Calculated properties

With DFT (PBEsol), we obtain for randomly placed W atoms on Al sites in CuAl2 (I4/mcm) (2.9 per 100 lattice sites, or 4% of the Al sites) a smallest nearest-neighbour separation between tungsten atoms of 3.29 Å, a minimum interatomic distance r_min for W-Cu pairs of 2.64 Å, a minimum interatomic distance r_min for W-Al pairs of 2.54 Å, a smallest nearest-neighbour separation between copper atoms of 2.34 Å, a minimum interatomic distance r_min for Cu-Al pairs of 2.45 Å and a smallest nearest-neighbour separation between aluminum atoms of 2.59 Å.
With DFT (PBEsol), we obtain for randomly placed W atoms on Rh sites in Rh (Fm-3m) (12.0 per 100 lattice sites) a smallest nearest-neighbour separation between tungsten atoms of 2.66 Å, a minimum interatomic distance r_min for W-Rh pairs of 2.56 Å and a smallest nearest-neighbour separation between rhodium atoms of 2.61 Å.